## Cu2GeTeS2 in Imm2, neutral Cu monovacancy (V_Cu), Cu-rich conditions
r²SCAN results
formation energy E_f: 0.22 eV

## CuZr4S8 in F-43m, neutral S monovacancy (V_S), S-rich conditions
r²SCAN results
formation energy E_f: 3.69 eV

## BiRu2O6 in P-31m, neutral O monovacancy (V_O), O-rich conditions
r²SCAN results
formation energy E_f: 3.04 eV

## CoNi7 in Fm-3m, neutral Ni monovacancy (V_Ni), Ni-rich conditions
r²SCAN results
formation energy E_f: 1.63 eV

## Ca3AuN in Pnma, neutral N vacancy, N-rich
r²SCAN results
formation energy E_f: 2.13 eV

## YTiNbO6 in Pna21, neutral O monovacancy (V_O), O-rich conditions
r2SCAN+U results
formation energy E_f: 6.19 eV

## Na3CuO2 in P42/mnm, neutral O vacancy, O-rich
r²SCAN results
formation energy E_f: 4.63 eV

## BiMg2O4 in Pmna, neutral Bi vacancy, Bi-rich
r²SCAN results
formation energy E_f: 3.36 eV